Computed values

hydroxylated (-111) face of monoclinic-phase ZrO2 bearing 4.5 bridging OH groups per square nanometer, surface Zr atom (bonded to 6 O, and to S of the adsorbate; 1.2 Å below the adsorbate-free surface's top heavy atom) beside reacted MeSH (split into CH3S (on Zr) and H (on O)), areal coverage of 0.75 per square nanometer
functional: HSE06 ΔSCF on r2SCAN+rVV10 geometries
remark: its lab check passed, but had no case like this; other products may be lower; less sure for a transition metal in a compound
ΔBE(Zr 3d5/2) vs. the substrate peak: -0.06 eV